{"formula": "O-precovered Ru(0001) (0.25 ML, hcp sites, 2×2)", "case": "C atom (in C14H17Ru; bonded to 2 H and C, and to 2 Ru of the surface) of the adsorbed product of the step Ru(EtCp)2 → C14H17Ru* + H* (Ru(EtCp)2 dissociates at a C-H bond of an ethyl's CH3), areal coverage of 0.99 per square nanometer", "xc": "r²SCAN ΔSCF on r²SCAN+rVV10 geometries", "remark": "its lab check passed, but had no case like this; the product may have lower forms", "C 1s binding energy (referenced to the Fermi level, calibrated to one measured line) [eV]": 283.49}
{"formula": "In-Ga-Zn oxide (amorphous, 5:1:6 metal atomic ratio)", "case": "Zn atom (bonded to 4 O; 3.24 Å from the defect) at an O vacancy (charge +2; the missing O was bonded to 4 In; nearest metals In at 1.7 Å, In at 2.1 Å, In at 2.3 Å, In at 2.5 Å and Zn at 3.2 Å)", "xc": "r2SCAN", "remark": "such values missed their lab check; a learned potential made the glass; includes a lasting rearrangement of the glass", "zinc-67 quadrupolar coupling C_Q [MHz]": 43.1, "quadrupolar asymmetry": 0.40}
{"formula": "A15 Mo3Si", "sg": "Pm-3n", "xc": "PBEsol", "remark": "not checked against measurements", "electron-phonon coupling parameter": 0.405, "electron–phonon transport coupling parameter": 0.387, "ω_log [meV]": 25.0}
{"formula": "BaZnSi", "sg": "No. 194", "case": "r²SCAN geometry", "xc": "r²SCAN+SOC + Boltzmann transport with a constant relaxation time", "remark": "the same calculation in r2SCAN missed its lab check on Hall coefficients for a constant mean free path; the mean Hall coefficient's sign depends on the scattering that is assumed; so anisotropic that a polycrystal's value can lie far from the mean", "normal Hall coefficient at 295 K (low field along a, negative for n-type conduction) [×10⁻¹⁰ m³/C]": -13.2, "weak-field ordinary Hall constant at 295 K for a c-axis field (positive if hole-like) [×10⁻¹⁰ m³/C]": 44.4, "ordinary RH at 295 K (low-field limit, directional average, negative if electron-like) [×10⁻¹⁰ m³/C]": 5.99}